First-principles data

The reaction Mo(CO)5* + H2 → Mo(CO)5(H2) (which leaves the surface) on amorphous SiO2 surface with 4.1 OH groups per nm² after chemisorption of Mo(CO)6 as Mo(CO)5* with elimination of CO (1.45 nm² supercell, gas pressure 10 Pa) was studied in transition-state theory on ωB97M-V//r2SCAN+rVV10 (remark: not checked against measurements; one patch of a glass that a learned potential made; the slab has a lower form), where its log10 of the net turnover frequency in s⁻¹ at 150 °C, neglecting competing reactions equals -0.9, its log10 of the net turnover frequency in s⁻¹ at 250 °C, neglecting competing reactions equals 0.2, its log10 of the net turnover frequency in s⁻¹ at 350 °C, neglecting competing reactions equals 0.9 and its log10 of the net turnover frequency in s⁻¹ at 450 °C, neglecting competing reactions equals 1.4.
The reaction MoCp2H2 → MoH(C5H5)2* + H* (MoCp2H2 = bis(cyclopentadienyl)dihydridomolybdenum) on amorphous TiO2 with 4.1 OH per nm² (1.46 nm² cell, gas at 10 Pa) was studied in transition-state theory on optB88-vdW//r2SCAN+rVV10 (remark: r2SCAN+rVV10 missed its lab check on sticking probabilities; one patch of a glass that a learned potential made; the product can fall back, so it assumes a further step that takes 1 s; with estimated vibrations), where its log10 of the net turnover frequency in s⁻¹ at 150 °C, neglecting competing reactions equals -15.8, its log10 of the net turnover frequency in s⁻¹ at 250 °C, neglecting competing reactions equals -12.8, its log10 of the net turnover frequency in s⁻¹ at 350 °C, neglecting competing reactions equals -12.4 and its log10 of the net turnover frequency in s⁻¹ at 450 °C, neglecting competing reactions equals -12.4.
The reaction [C2H5O]* + Ru(dmbd)(CO)3 → [C2H5O]Ru(dmbd)(CO)2* + CO (Ru(dmbd)(CO)3 = tricarbonyl(2,3-dimethylbutadiene)ruthenium) at a full inhibitor layer of ethanol (bound by EtOH → C2H5O* + ½ H2; 5.7 per nm²) on clean Ru(0001) (1.57 nm² supercell, gas pressure 10 Pa) was studied in transition-state theory on optB88-vdW//r2SCAN+rVV10 (remark: not checked against measurements; a spectator ligand has slipped on or left its metal; an unconfirmed saddle; other bonds change too; the separated products may be too high; with estimated vibrations), where its log10 of the net turnover frequency in s⁻¹ at 150 °C, neglecting competing reactions equals -24.4, its log10 of the net turnover frequency in s⁻¹ at 250 °C, neglecting competing reactions equals -20.3 and its log10 of the net turnover frequency in s⁻¹ at 350 °C, neglecting competing reactions equals -17.5.
The reaction O-H* + HfCl4 → O-HfCl3* + HCl on β-Si3N4(0001) with mixed OH/NH termination (6.0 and 6.0 groups per nm², respectively) (1.50 nm² supercell, gas pressure 10 Pa) was studied in transition-state theory on optB88-vdW//r2SCAN+rVV10 (remark: r2SCAN+rVV10 missed its lab check on sticking probabilities; a lower path may exist; includes a surface proton's move; the slab has a lower form), where its log10 of the net turnover frequency in s⁻¹ at 150 °C, neglecting competing reactions equals -5.9, its log10 of the net turnover frequency in s⁻¹ at 250 °C, neglecting competing reactions equals -2.6, its log10 of the net turnover frequency in s⁻¹ at 350 °C, neglecting competing reactions equals -2.0 and its log10 of the net turnover frequency in s⁻¹ at 450 °C, neglecting competing reactions equals -1.8.
Within transition-state theory on optB88-vdW//r2SCAN+rVV10, the reaction O-H* + Hf(NMe2)4 → O-Hf(NMe2)3* + HNMe2 (Hf(NMe2)4 = tetrakis(dimethylamido)hafnium) at a full inhibitor layer of trimethoxy(propyl)silane (bound by Si(nPr)(OMe)3 + H* → SiC5H13O2* + CH4O; 1.8 per nm²), less one molecule per cell, on TiN(111), with a full layer of O in the places of the next N, and H on one O in three (1.62 nm² cell, gas at 10 Pa) (remark: not checked against measurements; an upper limit; other bonds change too; with estimated vibrations) is found to have a log10 of the net turnover frequency in s⁻¹ at 150 °C, neglecting competing reactions of 4.1, a log10 of the net turnover frequency in s⁻¹ at 250 °C, neglecting competing reactions of 4.1 and a log10 of the net turnover frequency in s⁻¹ at 350 °C, neglecting competing reactions of 4.0.
Within transition-state theory on optB88-vdW//r2SCAN+rVV10, the reaction MoO2Cl2 → MoO2Cl2* (between the inhibitors) at a full inhibitor layer of butylphosphonic acid (bound by BuPO3H2 → PC4H10O3* + ½ H2; 5.4 per nm²), less one molecule per cell, on clean W(110) (1.48 nm² supercell, gas pressure 10 Pa) (remark: not checked against measurements; from a constrained structure, not a true saddle; the adsorbed precursor is ionized, so this holds only at about one per cell; the inhibitors move aside, over an unknown barrier; the reference layer relaxed to a lower form; the top may be a constrained point on the way into the layer; with estimated vibrations) is found to have a log10 of the net turnover frequency in s⁻¹ at 250 °C, neglecting competing reactions of 4.1, a log10 of the net turnover frequency in s⁻¹ at 400 °C, neglecting competing reactions of 3.7 and a log10 of the net turnover frequency in s⁻¹ at 550 °C, neglecting competing reactions of 2.4.
The reaction O-H* + MoF6 → O-MoF5* + HF at a full inhibitor layer of acetic acid (bound by AcOH + OH* → C2H3O2* + H2O; 5.4 per nm²), less one molecule per cell, on a-Al2O3 (7.2 OH/nm²) (1.11 nm² supercell, gas pressure 10 Pa) was studied in transition-state theory on rev-vdW-DF2//r2SCAN+rVV10 (remark: not checked against measurements; one patch of a glass that a learned potential made; the reference layer relaxed to a lower form; the slab has a lower form; with estimated vibrations), where its log10 of the net turnover frequency in s⁻¹ at 250 °C, neglecting competing reactions equals -15.1, its log10 of the net turnover frequency in s⁻¹ at 400 °C, neglecting competing reactions equals -12.0 and its log10 of the net turnover frequency in s⁻¹ at 550 °C, neglecting competing reactions equals -10.0.
The reaction RuO3(OH)* + H2 → (RuO3(OH)·H2)* (with its H-H bond parted) on AlN(0001), with NH2 on three in four of the top Al atoms and NH3 on the rest, carrying the product of N-H* + RuO4 → N-RuO3(OH)* (1.00 nm² supercell, gas pressure 10 Pa) was studied in transition-state theory on r2SCAN+rVV10 (remark: not checked against measurements; a higher saddle may lie on the way; a structure isn't fully relaxed; the polar slab has an unscreened field; the reference surface relaxed to a lower form; the surface rearranged as it relaxed), where its log10 of the net turnover frequency in s⁻¹ at 150 °C, neglecting competing reactions equals -3.2, its log10 of the net turnover frequency in s⁻¹ at 250 °C, neglecting competing reactions equals -2.1, its log10 of the net turnover frequency in s⁻¹ at 350 °C, neglecting competing reactions equals -1.4 and its log10 of the net turnover frequency in s⁻¹ at 450 °C, neglecting competing reactions equals -0.8.
Within transition-state theory on HSE06-D3(BJ)//r2SCAN+rVV10, the reaction HfCp(OMe)3 → Hf(C5H5)(OMe)2* + OMe* (HfCp(OMe)3 = (cyclopentadienyl)trimethoxohafnium) on a-HfO2 (6.7 OH/nm²) (1.19 nm² supercell, gas pressure 10 Pa) (remark: r2SCAN+rVV10 missed its lab check on sticking probabilities; a lower path may exist; one patch of a glass that a learned potential made; the product can fall back, so it assumes a further step that takes 1 s; with estimated vibrations) is found to have a log10 of the net turnover frequency in s⁻¹ at 150 °C, neglecting competing reactions of -2.4, a log10 of the net turnover frequency in s⁻¹ at 250 °C, neglecting competing reactions of -1.8, a log10 of the net turnover frequency in s⁻¹ at 350 °C, neglecting competing reactions of -1.5 and a log10 of the net turnover frequency in s⁻¹ at 450 °C, neglecting competing reactions of -3.3.
Within transition-state theory on optB88-vdW//r2SCAN+rVV10, the reaction Mo(cht)(CO)3 → Mo(cht)(CO)3* (between the inhibitors; Mo(cht)(CO)3 = tricarbonyl(cycloheptatriene)molybdenum) at a full inhibitor layer of ethanol (bound by EtOH → C2H5O* + ½ H2; 5.9 per nm²) on clean Mo(110) (1.54 nm² supercell, gas pressure 10 Pa) (remark: not checked against measurements; from a constrained structure, not a true saddle; the inhibitors move aside, over an unknown barrier; the top may be a constrained point on the way into the layer; with estimated vibrations) is found to have a log10 of the net turnover frequency in s⁻¹ at 150 °C, neglecting competing reactions of -18.8, a log10 of the net turnover frequency in s⁻¹ at 250 °C, neglecting competing reactions of -16.0 and a log10 of the net turnover frequency in s⁻¹ at 350 °C, neglecting competing reactions of -14.0.
The reaction C6H11O* + H2O → C6H12O + OH* at a full inhibitor layer of 3-hexyne (bound by hexyne + H* → C6H11*; 3.0 per nm²) on hydroxylated m-ZrO2(-111) with 4.5 bridging OH/nm² (1.33 nm² supercell, gas pressure 10 Pa) was studied in transition-state theory on rev-vdW-DF2//r2SCAN+rVV10 (remark: r2SCAN+rVV10 missed its lab check on layers' densities and losses; the top comes before the co-reactant splits), where its log10 of the net turnover frequency in s⁻¹ at 150 °C, neglecting competing reactions equals -5.1, its log10 of the net turnover frequency in s⁻¹ at 250 °C, neglecting competing reactions equals -3.8, its log10 of the net turnover frequency in s⁻¹ at 350 °C, neglecting competing reactions equals -3.1 and its log10 of the net turnover frequency in s⁻¹ at 450 °C, neglecting competing reactions equals -2.6.
The reaction [C6H6N]H* + Hf(NMe2)4 → [C6H6N]Hf(NMe2)3* + HNMe2 (Hf(NMe2)4 = tetrakis(dimethylamido)hafnium) at a full inhibitor layer of aniline (bound by aniline → aniline*; 1.8 per nm²) on bare Pt(111) (1.67 nm² cell, gas at 10 Pa) was studied in transition-state theory on optB88-vdW//r2SCAN+rVV10 (remark: not checked against measurements; with estimated vibrations), where its log10 of the net turnover frequency in s⁻¹ at 150 °C, neglecting competing reactions equals 1.9, its log10 of the net turnover frequency in s⁻¹ at 250 °C, neglecting competing reactions equals 0.4 and its log10 of the net turnover frequency in s⁻¹ at 350 °C, neglecting competing reactions equals -0.6.
Within transition-state theory on rev-vdW-DF2//r2SCAN+rVV10, the reaction Ta(NMe2)5 → Ta(NMe2)4* + NMe2* (Ta(NMe2)5 = pentakis(dimethylamido)tantalum) at a full inhibitor layer of acetylacetone (enol) (bound by Hacac → C5H7O2* + ½ H2; 2.7 per nm²), less one molecule per cell, on clean Cu(111) (1.48 nm² supercell, gas pressure 10 Pa) (remark: not checked against measurements; an unconfirmed saddle; the inhibitors move aside, over an unknown barrier; the product can fall back, so it assumes a further step that takes 1 s; with estimated vibrations) is found to have a log10 of the net turnover frequency in s⁻¹ at 150 °C, neglecting competing reactions of -25.5, a log10 of the net turnover frequency in s⁻¹ at 250 °C, neglecting competing reactions of -23.5 and a log10 of the net turnover frequency in s⁻¹ at 350 °C, neglecting competing reactions of -22.1.